{"formula": "amorphous InGaZnO4 generated with a cooling rate of 270 K/ps", "case": "random atom, defect-free", "xc": "r²SCAN ΔSCF", "remark": "not checked against measurements; a learned potential made the glass", "mean O 1s core-level binding-energy shift over 64 sites (relative to the O mean in the defect-free film) [eV]": 0.04, "shift in O 1s core-electron binding energy (ΔCEBE) from the O average of the film without defects, minimum of 64 sites [eV]": -1.09, "highest of 64 site-resolved oxygen 1s binding-energy shifts, with the oxygen mean in the defect-free film taken as zero [eV]": 1.15, "O 1s binding energy shift scatter (1σ, 64 sites) [eV]": 0.45, "ΔBE(O 1s) vs. the defect-free film's O mean, avg. of the 3 sites bonded to 2 Ga + 1 Zn [eV]": 0.28, "site-averaged O 1s CLS in 3-fold gallium coordination (4 sites, site BE minus mean O BE in the defect-free film) [eV]": 0.40}
{"formula": "SiO2 on the (0001) and (000-1) surfaces of 4H-SiC", "case": "O atom (bonded to 1 H at 0.98 Å and 2 Si at 1.76 Å; 4.2 Å from the defect's centre; 4.3 Å into the amorphous SiO2 from the interface at the Si face (0001) of 4H-SiC) at an O vacancy (charge +2; 3.8 Å into the amorphous SiO2 from the interface at the C face (000-1) of 4H-SiC) in a stack", "xc": "r²SCAN ΔSCF on HSE06 geometries", "remark": "atoms' shifts narrowly missed their lab check; one small model of the interface; atoms move off their sites; not converged with the cell's size", "defect-induced shift in the O 1s binding energy of the same atom [eV]": 4.31}
{"formula": "metal–insulator–metal stack of o-Hf0.5Zr0.5O2 with W(001) as both electrodes", "case": "O atom (bonded to 1 Hf at 2.10 Å and 2 Zr at 2.12 to 2.17 Å; 3.9 Å into the orthorhombic Hf0.5Zr0.5O2 from the electrode's outer plane that the polarization points away from) in a stack", "xc": "r²SCAN ΔSCF", "remark": "atoms' shifts narrowly missed their lab check; one small model of the interface; the shift's zero is unsure by a few tenths of an eV", "ΔE_B(O 1s) relative to the average at 3–5.5 Å from the metal in orthorhombic Hf0.5Zr0.5O2 [eV]": -0.50}
{"formula": "silanol-terminated SiO2 (α-cristobalite, (101) face) with 4.9 single ≡Si–OH sites per nm²", "case": "O atom (in a molecule with no bond to the surface; bonded to H and C; accepting 2 H bonds from O, donating an H bond to O) of intact adsorbed EtOH, coverage 0.61 per nm²", "xc": "HSE06 ΔSCF on r²SCAN+rVV10 geometries", "remark": "not checked against measurements", "core-level O 1s binding-energy shift (relative to O bonded to H and C in gaseous EtOH) [eV]": 0.16}
{"formula": "alpha-aluminum(III) oxide", "case": "complex formed by carbon incorporated on the aluminum sublattice and magnesium incorporated on the aluminum sublattice, charge 0, atom: O with 1 C at 1.28 Å, 1 Mg at 2.04 Å and 1 Al at 2.22 Å, 1.3 Å from the defect", "xc": "HSE06 ΔSCF on r²SCAN geometries", "remark": "such values missed their lab check", "ΔBE(O 1s) vs. defect-free bulk [eV]": 2.22}
{"formula": "amorphous In2O3", "case": "O atom (neighbours In at 2.06 Å (which has 4 O), In at 2.21 Å (4 O), In at 2.24 Å (5 O); 2.84 Å from the defect) at an O vacancy (charge 0; the missing O was bonded to 3 In; nearest metals In at 1.7 Å, In at 2.0 Å, In at 2.6 Å, In at 3.8 Å and In at 3.8 Å)", "xc": "LAK ΔSCF on r²SCAN geometries", "remark": "not checked against measurements; a learned potential made the glass; it may ionize in a larger cell", "O 1s core-level shift (CLS) from the mean O binding energy in the pristine film [eV]": -0.19}
{"formula": "amorphous Al2O3 on amorphous InGaZnO4", "case": "O atom (bonded to 4 Al at 1.77 to 2.11 Å; 4.1 Å from the defect's centre; 4.5 Å into the amorphous Al2O3 from the interface) at an O vacancy (charge +2; 0.4 Å into the amorphous Al2O3 from the interface) in a stack", "xc": "PBEsol ΔSCF on HSE06 geometries", "remark": "atoms' shifts narrowly missed their lab check; one small model of the interface; includes a wider rearrangement of the stack; atoms move off their sites; the band offset between the layers probably has the wrong sign", "O 1s XPS peak shift toward higher binding energy from the average position inside the amorphous InGaZnO4 before the defect is introduced [eV]": 1.30, "O 1s binding energy shift due to initial-state effects, relative to the line averaged over the interior of the amorphous InGaZnO4 before the defect is introduced [eV]": -0.01, "final-state contribution to the O 1s core-level shift relative to the mean line inside defect-free amorphous InGaZnO4 [eV]": 1.31}
{"formula": "HfSiO4", "sg": "I41/amd", "case": "interstitial H next to interstitial H, charge -2, atom: O with 1 Si at 1.73 Å and 2 Hf at 2.08 to 2.10 Å, 2.1 Å from the defect", "xc": "r²SCAN ΔSCF", "remark": "such values missed their lab check", "ΔBE(O 1s) vs. defect-free bulk [eV]": -1.71, "initial-state O 1s binding-energy shift with respect to the pristine crystal [eV]": -1.39, "core-hole screening component of the oxygen 1s XPS chemical shift vs. the defect-free crystal [eV]": -0.32}
{"formula": "Si(001) channel with La-doped HfO2/SiO2 as gate dielectric", "case": "O atom (bonded to 1 Si at 1.64 Å and 2 Hf at 2.14 to 2.16 Å; 0.4 Å into the amorphous SiO2 from the SiO2/HfO2 interface nearest the channel's upper face) in a stack", "xc": "PBEsol ΔSCF on HSE06 geometries", "remark": "atoms' shifts narrowly missed their lab check; one small model of the interface", "O 1s photoelectron peak shift in binding energy, zeroed at the mean line within the amorphous SiO2 film on the channel's upper side [eV]": -0.47, "oxygen 1s chemical shift excluding final-state screening, referred to the average photoemission line inside the amorphous SiO2 on the upper surface of the channel [eV]": 0.13, "O 1s BE shift due to final-state effects, relative to the average line inside the amorphous SiO2 layer on the upper side of the channel [eV]": -0.60}
{"formula": "clean m-HfO2(-111)", "case": "O atom (in ClMoO2; bonded to Mo, and to Hf of the surface; O-Mo 1.76 Å, O-surface Hf 2.29 Å) of the adsorbed product of the step MoO2Cl2 → MoO2Cl* + Cl*, coverage 0.76 per nm²", "xc": "r²SCAN ΔSCF on r²SCAN+rVV10 geometries", "remark": "not checked against measurements; the product may have lower forms", "O 1s core-level shift (CLS) from the line of O bound to Mo in gas-phase MoO2Cl2 [eV]": -1.85, "initial-state contribution to the O 1s core-level shift relative to O bonded to Mo in gas-phase MoO2Cl2 [eV]": -0.30, "final-state term of ΔBE(O 1s) vs. gas-phase MoO2Cl2 (reference O bonded to Mo) [eV]": -1.55}
{"formula": "a-In–Ga–Zn–O with cation ratio In:Ga:Zn = 1:1:2", "case": "O atom (neighbours Zn at 1.83 Å (which has 3 O), Ga at 1.85 Å (4 O), Zn at 1.95 Å (5 O); 3.5 Å from the defect) at an O vacancy holding one H (charge +1; as H on metal; the missing O was bonded to 1 Ga and 2 Zn; nearest metals Ga at 1.8 Å, Zn at 2.0 Å, Zn at 2.5 Å, Zn at 3.5 Å and Zn at 3.7 Å)", "xc": "LAK ΔSCF on r²SCAN geometries", "remark": "not checked against measurements; a learned potential made the glass; without the cell's charged background, about 0.2 eV higher per unit of positive charge", "O 1s core-level shift (CLS) from the mean O binding energy in the pristine film [eV]": -0.13}
{"formula": "a-In–Ga–Zn–O with cation ratio In:Ga:Zn = 1:2:1", "case": "O atom (neighbours Ga at 1.84 Å (which has 5 O), Zn at 1.96 Å (4 O), In at 2.10 Å (5 O); 2.51 Å from the defect) at an O vacancy holding one H (charge -1; as H on metal; the missing O was bonded to 3 Ga; nearest metals In at 1.6 Å, Zn at 1.7 Å, In at 2.6 Å, Ga at 2.7 Å and Zn at 3.9 Å)", "xc": "HSE06 ΔSCF on r²SCAN geometries", "remark": "not checked against measurements; a learned potential made the glass; metals trap two of the electrons, and in HSE06 such forms are almost never as stable as charge +1; without the cell's charged background, about 0.2 eV higher per unit of positive charge", "O 1s core-level shift (CLS) from the mean O binding energy in the pristine film [eV]": -0.18}
{"formula": "amorphous In-Ga-Zn oxide (In:Ga:Zn = 1:3:6)", "case": "O atom (neighbours Ga at 1.84 Å (which has 4 O), Ga at 1.88 Å (4 O), Zn at 1.98 Å (4 O); 3.63 Å from the defect) at an O vacancy (charge 0; the missing O was bonded to 2 Ga and 1 Zn; nearest metals Ga at 1.3 Å, Ga at 1.3 Å, Zn at 3.0 Å, Zn at 3.0 Å and Zn at 3.5 Å)", "xc": "LAK ΔSCF on r²SCAN geometries", "remark": "not checked against measurements; a learned potential made the glass; includes a lasting rearrangement of the glass", "O 1s core-level shift (CLS) from the mean O binding energy in the pristine film [eV]": 0.03}
{"formula": "adsorbate-free Si(100) with buckled Si-Si dimers in a p(2×2) arrangement", "case": "O atom (in C6H15O3Si; bonded to C and Si, and to Si of the surface) of reacted Si(OEt)4 (split into C6H15O3Si (on Si) and C2H5O (on Si)), coverage 0.85 per nm²", "xc": "PBEsol ΔSCF on r²SCAN+rVV10 geometries", "remark": "not checked against measurements; other products may be lower", "O 1s XPS chemical shift with respect to gaseous tetraethyl orthosilicate (O bonded to C and Si) [eV]": 1.42}
{"formula": "SiO2 film on the Si(001) substrate in model 3", "case": "O atom (bonded to 2 Si at 1.61 to 1.68 Å with an angle of 134°; 3.3 Å from the defect's centre; 0.8 Å into the amorphous SiO2 from the interface) at a Si dangling bond (backed by three Si) (charge -1; 0.6 Å into the Si from the interface) in a stack", "xc": "PBEsol ΔSCF on HSE06 geometries", "remark": "atoms' shifts narrowly missed their lab check; one small model of the interface", "O 1s XPS peak shift toward higher binding energy from the average position inside the amorphous SiO2 before the defect is introduced [eV]": -1.58, "O 1s binding energy shift due to initial-state effects, relative to the line averaged over the interior of the amorphous SiO2 before the defect is introduced [eV]": -0.55, "final-state contribution to the O 1s core-level shift relative to the mean line inside defect-free amorphous SiO2 [eV]": -1.03}
{"formula": "TiN(001)/monoclinic HfO2(010)/TiN(001) capacitor with excess oxygen (3.7 atoms/nm²)", "case": "O atom (bonded to 1 Ti at 1.94 Å and 2 Hf at 2.02 to 2.29 Å; 5.2 Å from the defect's centre; 2.0 Å into the monoclinic HfO2(010) from the electrode's outer plane) at an O vacancy (4.3 Å into the monoclinic HfO2(010) from the electrode's outer plane) in a stack", "xc": "LAK ΔSCF on r²SCAN geometries", "remark": "atoms' shifts narrowly missed their lab check; one small model of the interface; includes a wider rearrangement of the stack; the shift's zero is unsure by a few tenths of an eV", "BE(O 1s) − mean BE(O 1s in defect-free monoclinic HfO2(010), 3–5.5 Å from the metal) [eV]": -0.56}
{"formula": "all-amorphous Al2O3-on-InGa3Zn2O8 stack", "case": "O atom (bonded to 1 Al at 1.75 Å, 1 Ga at 1.85 Å and 1 Zn at 1.97 Å; 3.9 Å from the defect's centre; 0.2 Å into the amorphous InGa3Zn2O8 from the interface) at an O vacancy with added 2 H (charge +2; 0.9 Å into the amorphous InGa3Zn2O8 from the interface) in a stack", "xc": "r²SCAN ΔSCF on HSE06 geometries", "remark": "atoms' shifts narrowly missed their lab check; one small model of the interface; includes a wider rearrangement of the stack", "O 1s XPS peak shift toward higher binding energy from the average position inside the amorphous InGa3Zn2O8 before the defect is introduced [eV]": -0.15}
{"formula": "monoclinic zirconium(IV) oxide", "sg": "P21/c, #14", "case": "germanium incorporated on the zirconium sublattice, charge 0, atom: O with 1 Ge at 1.86 Å and 2 Zr at 2.08 to 2.19 Å, 1.9 Å from the defect", "xc": "HSE06 ΔSCF on r²SCAN geometries", "remark": "such values missed their lab check", "O 1s XPS chemical shift vs. the equivalent site in the defect-free crystal [eV]": 0.27, "ΔE_B(O 1s) relative to the perfect-crystal O site average [eV]": 0.02}